[r²SCAN+rVV10 with HSE06 band edges] tetragonal CdZnTe2(100) [zincblende (110)]/cubic Li2AgSb(100): valence offset (film less substrate) = -0.98 eV, conduction offset (film less substrate) = -0.12 eV
[r²SCAN+rVV10] rhombohedral Ag3AsSe3(11-20) grown on rhombohedral RbDyO2(10-14): work of separation = 0.71 J/m², shortest distance across = 2.09 Å, interface dipole = 1.63 eV
[r²SCAN+rVV10 with HSE06 band edges] monolayer GaTe on Mo(111) (remark: the sheet didn't stay whole; this method failed a lab check: a barrier's change between two contacts, against spectra): electron barrier = 1.221 eV, hole barrier = 0.902 eV
[r²SCAN+rVV10] Sr(111) on top of C-terminated Ti3AlC(001) (antiperovskite structure): work of separation = 1.71 J/m², work of adhesion (at most twice the metal's surface energy) = 0.86 J/m², contact angle = 0 degrees, spacing = 2.46 Å